Computed values

At the HSE06 level, tetragonal CaCo2Ge2 [No. 139] shows a calculated electronic band gap of 0.00 eV.
At the HSE06 level, Ba4Au2BiP [Pmmm] shows a calculated electronic band gap of 0.16 eV.